{"compound": "Li₄SSe", "space_group": "P4/mmm", "system": "N incorporated on the S sublattice (N_S), 1 in 4", "method": "RS-DDH", "calculated gap between filled and empty levels [eV]": 2.186, "net spin moment of the cell [μB]": 1, "largest spin moment on one atom [μB]": 0.556}
{"compound": "CoB₂SnO₆", "space_group": "R3̄", "system": "N incorporated on the O sublattice (N_O), 1 in 18", "method": "HSE06", "calculated gap between filled and empty levels [eV]": 2.595, "net spin moment of the cell [μB]": 10, "largest spin moment on one atom [μB]": 2.813}